We ran r2SCAN+U on Sr$_2$NiTeO$_6$ (I4/m, tetragonal) and found that its maximum local magnetic moment is 1.71 μ_B, its spontaneous magnetization is 0.00 T and its lowest energy among non-FM spin configurations, referenced to FM is -21 meV per magnetic atom. We ran HSE06+D3 on LuBi$_3$O$_4$Se$_2$ (Cm, monoclinic) and found that its average volume per atom is 17.1 A^3/atom.